Computed values

At the HSE06 hybrid DFT level, Ta6Zn7 (space group #166) shows a N(E) within ~0.4 eV of EF of 0.367 states/eV per atom.

According to HSE06 hybrid DFT, a (001) film of MgYPd (about 13 Å thick (on the ordered crystal's own axes), with Lu for the outermost Y) has a work function φ of 3.20 eV.

According to DFT (PBEsol), Au4Sc (001) (space group #87) (8.1 Å film) has a N(E) within ~0.2 eV of EF of 0.547 states/eV per atom.

According to HSE06 hybrid DFT, substitutional antimony on the tellurium site (site 2 of 7) in ordered WS0.25Te1.75 (space group #8) (1 in 14) has a calculated largest Eg near the Fermi energy of 0.774 eV and a calculated energy of the lowest unoccupied state relative to the highest occupied state of 0.000 eV.

According to rev-vdW-DF2, substitutional cobalt on the palladium site (site 1 of 4) in keithconnite (Pd20Te7) (1 in 20) has a N(E) within ~0.4 eV of EF of 0.545 states/eV per atom, a spin polarization near the Fermi level of -18.09 %, a net magnetic moment of the simulation cell (spin only) of 1.609 μ_B and a highest spin moment of any atom of 1.507 μ_B.

At the DFT (PBEsol) level, AlBa2Pt2 (10-10) (space group #166) (3.8 Å film) (remark: doubtful: the cells may differ in a second way, such as a distortion that only some of them made, so their differences needn't come from the stated change) shows a specific surface energy of 0.57 J m-2.

According to BEEF-vdW, Ag2CuSbSe4 (100) (space group #121) (8.6 Å film) has a work function φ of 5.15 eV.

At the r2SCAN meta-GGA level, a neutral yttrium vacancy (next to 12 Ni and 4 Y) in HfNi8Y3 (space group #160) (36-atom cell, from the pure elements) shows a formation energy of -0.20 eV.

According to WC, O3TiZn (space group #36) has a hole effective mass (harmonic mean over directions) of 1.787 m_0.

According to r2SCAN meta-GGA, a neutral indium-on-thallium antisite defect in InK2O4Tl (space group #10) (32-atom cell) has a calculated largest Eg near the Fermi energy of 1.867 eV and a calculated energy of the lowest unoccupied state relative to the highest occupied state of 1.867 eV.

According to DFT-LDA, substitutional manganese on the chromium site in C2CrSc2 (space group #12) (1 in 6) has a N(E) within ~0.4 eV of EF of 0.620 states/eV per atom.

According to r2SCAN meta-GGA, S substituting for C (site 1 of 4) in Hf5ZrC4N2 (space group P3m1) (1 in 16) has a ΔE_sub of 1.17 eV.